Simulation summary

Cu3O4 in P-1; DFT (r2SCAN); bulk modulus: 78 GPa
SrFeCuAs2 in P3m1; DFT (r2SCAN); bulk modulus: 66 GPa
Zr4Fe4Ge7 in I4/mmm, No. 139; DFT (r2SCAN); bulk modulus: 135 GPa
ZrRh4In3 in I4/mmm, No. 139; DFT (r2SCAN); bulk modulus: 175 GPa
ZnFe2S4 in Pmn21; DFT (r2SCAN); bulk modulus: 36 GPa
Cu2ZnO4 in Fd-3m, No. 227; r²SCAN+U; bulk modulus: 184 GPa
Li4FeRh5O11 in P63/mmc; r²SCAN+U; bulk modulus: 146 GPa
Cu2FeSc3O7 in R3m, No. 160; r²SCAN+U; bulk modulus: 167 GPa
V10Si3O16 in R-3m, No. 166; r²SCAN+U; bulk modulus: 187 GPa
Mg2MnAl3 in R-3m; DFT (r2SCAN); bulk modulus: 71 GPa
cubic zirconium oxysulfide; DFT (r2SCAN); bulk modulus: 143 GPa
Ca6HgO8 in Fm-3m, No. 225; DFT (r2SCAN); bulk modulus: 102 GPa